formula	space group	method	remark	excess enthalpy over a mechanical mixture of C2/m VMoNi4 and C2/m VMoCo4 [meV/atom]
monoclinic VMoCo3Ni	C2	WC	doubtful: it includes the strain energy of another functional's geometry	7.683
monoclinic VMoCo2Ni2	C2	WC	doubtful: it includes the strain energy of another functional's geometry	4.714